| formula | space group | case | functional | remark | result |
|---|---|---|---|---|---|
| tetragonal CoAg2Cu | P4/mmm | - | SevenNet-0 (machine-learned potential) | - | lowest q = 0 optical phonon frequency ν_opt (minus sign if imaginary) 62.99 1/cm |
| tetragonal Ti12Cu3Ni | I4/mmm | - | optB88-vdW | - | calculated bandgap 0.00 eV |
| monoclinic BiSbSeTe2 | C2 | at 1 GPa | DFT (PBEsol) | - | V/N 29.4 Å³/atom |
| orthorhombic CoAl2SeO8 | Cmmm | fixed CoAl2TeO8 cell | PBEsol+DMFT | - | largest lasting magnetic moment of any d shell in the paramagnetic regime 0.997 μ_B; max. d-shell μ_inst 1.547 μ_B |
| MgV2O2F8 | C2/m | +2% biaxial strain in the (001) plane, other dimensions held | rev-vdW-DF2 | - | calculated minimum direct energy gap 3.220 eV |
| orthorhombic ordered Cd0.75Hg0.25Te | Pmm2 | - | DFT (r2SCAN) | - | electron effective mass 0.06 m_e |
| monoclinic CsGaSe2 | C2/c | - | DFT (r2SCAN) | - | transverse elastic wave velocity in the polycrystal 1.278 km s⁻¹; Debye temperature from elastic constants 129.7 K |
| orthorhombic Ge2Si2C | Imm2 | at 12 GPa | DFT (r2SCAN) | - | electronic density of states near the Fermi level (within about 0.2 eV) 0.079 states/eV per atom |
| trigonal RaAs2O6 | P-31m | uniaxial [1-100] strain of +1.6% | DFT (r2SCAN) | - | electron effective mass 0.41 m_e |
| tetragonal Mg2BeZn2Te5 | I-4m2 | - | hybrid DFT (HSE06) | - | V/N 29.3 Å³/atom |
| monoclinic Ag8InSn2 | C2/m | - | DFT (PBEsol) | doubtful | a-axis lattice constant 15.34 angstrom |
| monoclinic Sc3CrN4 | P2/c | - | PET-OMat-S (machine-learned potential) | not the ground state | V/N 10.8 Å³/atom |